## tetragonal La3V2O7 in I4/mmm, No. 139
CHGNet 0.3.0 (machine-learned potential) results
remark: not the ground state
elastic constant C44: 29.47 GPa
Poisson's ratio (Hill average): 0.368
longitudinal speed of sound in a polycrystal: 5.510 km/s
transverse speed of sound in a polycrystal: 2.521 km/s
elastic Debye temperature: 355.1 K

## SrCaIrAuIn4 in P1, +1% biaxial strain in the (001) plane
HSE12 results
density of states within about 0.4 eV of the Fermi level: 0.361 states/eV per atom

## tetragonal NiAg8 in I4/mmm, No. 139
BEEF-vdW results
formation energy: 0.08 eV/atom

## tetragonal TiZnPt10P2 in I4/mmm, No. 139
DFT (PBEsol) results
density of states within about 0.4 eV of the Fermi level: 0.297 states/eV per atom